First-principles data

Q: What does PBEsol ΔSCF on HSE06 geometries give for a Si atom (bonded to 4 Si at 2.32 to 2.38 Å; 2.5 Å from the defect's centre; 1.4 Å into the Si from the interface) at an O vacancy with added H (charge -1; 1.1 Å into the Si from the interface) in a stack of SiO2 film on the Si(001) substrate in model 2 (remark: atoms' shifts narrowly missed their lab check; one small model of the interface; the passivant doesn't stay bonded at the defect; the frozen core made Si's shifts 12% too large in test molecules)?
A: The Si 2p core-level shift relative to the same atom in the defect-free structure is -1.08 eV, the ΔEB^initial(Si 2p) vs. the same atom without the defect is -0.82 eV and the Si 2p ΔBE, final-state part (with defect minus without, same atom) is -0.26 eV.

Q: What does PBEsol ΔSCF on r2SCAN geometries give for interstitial Re in diamond cubic Si [Fd-3m] (charge +1, atom: Si with 4 Si at 2.34 to 2.40 Å and 1 Re at 2.43 Å, 2.4 Å from the defect) (remark: such values missed their lab check; one k-point can split like atoms by about 0.3 eV; the frozen core may make Si's shifts 10 to 20% too large)?
A: The Si 2p binding energy shift with respect to the pristine bulk is 0.60 eV.

Task: estimate the HSE06 ΔSCF result for a Si atom (bonded to 4 C at 1.84 to 1.87 Å; bonded to the added C; 3.5 Å into the 4H-SiC from the interface at the C face (000-1) of 4H-SiC) at interstitial C (charge +2; 5.3 Å into the 4H-SiC from the interface at the C face (000-1) of 4H-SiC) in a stack of SiO2 on the basal planes of 4H-SiC (remark: atoms' shifts narrowly missed their lab check; one small model of the interface; the frozen core made Si's shifts 12% too large in test molecules).
Answer: Si 2p core-level shift relative to the same atom in the defect-free structure 1.16 eV